Calculated properties

MgAlGaTe4 (C2) by B3PW91 (remark: doubtful: it includes the strain energy of another functional's geometry) => energy of mixing from MgGa2Te4 and MgAl2Te4 in the I-4 structure 1.582 meV/atom